Computed values

SrAg (Pnma)
functional: r2SCAN
Im ε_inter at ħω = 0.5 eV: 59
Im ε_inter at ħω = 0.75 eV: 47
Im ε_inter at ħω = 1 eV: 29
Im ε_inter at ħω = 1.25 eV: 18
Im ε_inter at ħω = 1.5 eV: 12
Im ε_inter at ħω = 2 eV: 8.4

RbNdSe2 (R-3m)
functional: r2SCAN+rVV10
principal EFG component V_zz at the Rb site: -4.35 ×10²¹ V/m²
electric field gradient asymmetry η at the rubidium nucleus: 0.00
Rb NQCC (absolute value): 14.0 MHz
highest-frequency Rb NQR line: 7.02 MHz
principal EFG component V_zz at the Se site: 0.118 ×10²¹ V/m²
electric field gradient asymmetry η at the selenium nucleus: 0.00

Li2Mn3AlO8 (C2/m)
functional: r2SCAN+U
shortest Mn–O distance: 1.89 angstrom
shortest Al–O distance: 1.90 angstrom
shortest Li–O distance: 1.91 angstrom

Pr2NiZrO6 (P2_1/c)
functional: r2SCAN+U
stiffness matrix element C46: 6.3 GPa

La3Au2Zn (P4/mmm)
functional: r2SCAN
Bader volume averaged over La sites: 23.7 Å^3
Bader volume averaged over Au sites: 31.2 Å^3
Bader volume averaged over Zn sites: 26.6 Å^3

KAu3Sn3 (Pmmn)
functional: r2SCAN
stiffness matrix element C11: 96.0 GPa
stiffness matrix element C12: 55.4 GPa
stiffness matrix element C13: 47.0 GPa
stiffness matrix element C22: 69.9 GPa
stiffness matrix element C23: 41.5 GPa
stiffness matrix element C33: 97.5 GPa

Ca3Rh2Zn3 (Pnma)
functional: r2SCAN
Ca 3d PDOS at E_F (states/eV/Ca atom): 0.39
Rh 4d PDOS at E_F (states/eV/Rh atom): 0.38
Zn 3d PDOS at E_F (states/eV/Zn atom): 0.010

Ca2Ni4InGe3 (P-4m2)
functional: r2SCAN
ΔE_f: -0.47 eV/atom